| Compound | System | Functional | Remark | ¹⁷O NMR quadrupolar coupling parameter C_Q [MHz] | Asymmetry parameter of the nuclear quadrupole interaction |
|---|---|---|---|---|---|
| InGaZnO4 in the amorphous phase | O atom (neighbours Zn at 1.86 Å (which has 3 O), Ga at 1.87 Å (4 O), Ga at 1.91 Å (4 O); 2.46 Å from the defect) at an O vacancy (charge 0; the missing O was bonded to 2 Ga and 2 Zn; nearest metals Ga at 1.4 Å, Zn at 1.6 Å, Zn at 2.3 Å, Ga at 2.4 Å and Zn at 3.5 Å) | LAK on r2SCAN geometries | such values missed their lab check; a learned potential made the glass | 4.71 | 0.11 |